## bare MgO(100), F atom (bonded to B, and to Mg of the surface; one of 2 alike) of intact adsorbed BF3, coverage 0.71 per nm²
r²SCAN+rVV10 results
d_F-B: 1.43 Å
r(F_ads–Mg_surf): 2.06 Å
height h above the top non-H atom of the adsorbate-free slab: 2.0 Å